DFT results

hexagonal Cu2Au7(10-10) surface [P-62m], d_slab = 6.7 Å; r2SCAN; surface energy σ 1.16 J m⁻²
Ga4PAs3 [Pm], Ge substituting for As (site 5 of 6), 1 in 12; HSE06 (remark: doubtful: it includes the strain energy of another functional's geometry); energy of substitution 1.69 eV
orthorhombic Sc6Y2Sb7As [Imm2]; r2SCAN; ΔH_mix relative to YSc3Sb4 (Cmmm) and YSc3As4 (Cmmm) 12.59 meV per atom
Nb4AlB [P4/mcc]; r2SCAN; cell parameter a 6.058 Å; lattice parameter c 5.085 Å
tetragonal ZnLa2O2 [I4/mmm]; PBEsol; DOS within ~0.4 eV of E_F 0.573 states/eV per atom
orthorhombic ZnAg6Au5(001) surface [Immm], d_slab = 12.0 Å; HSE06 (remark: doubtful: it includes the strain energy of another functional's geometry); surface energy σ 0.87 J m⁻²
Nb2CuC [P63/mmc], neutral C vacancy, 32-atom cell, from the pure elements; r2SCAN; E_form 2.51 eV
triclinic Ge23Se [P1], far configuration; HSE06; calculated largest gap near E_F 0.288 eV; calculated E_LUMO − E_HOMO 0.000 eV